Crystal	Space group	Case	Theory	Remark	Result
amorphous form of InGaZnO4	-	O atom (neighbours Ga at 1.86 Å (which has 4 O), Zn at 1.91 Å (4 O), Ga at 1.93 Å (5 O); 2.43 Å from the defect) at interstitial H (charge 0; as H on metal; nearest metals Zn at 1.8 Å, Zn at 2.4 Å, Ga at 2.4 Å, In at 2.5 Å and In at 2.9 Å)	HSE06 on r²SCAN geometries	a learned potential made the glass; this form is never the stable one in HSE06	isotropic ¹⁷O hyperfine coupling -24.2 MHz; principal ¹⁷O hyperfine value (smallest in size) -8.4 MHz; principal ¹⁷O hyperfine value (middle in size) -8.5 MHz; principal ¹⁷O hyperfine value (largest in size) -55.7 MHz
alpha-quartz SiO2	P3221	C on Si's site next to interstitial Cu, charge 0, spin 1/2, about C2 symmetry, nucleus: O with 1 C at 1.28 Å and 1 Si at 1.67 Å, 2.82 Å from the atom with the most spin, mean of 2 alike	r²SCAN on HSE06 geometries	-	net spin on the atom (in its Voronoi cell) 0.025 electrons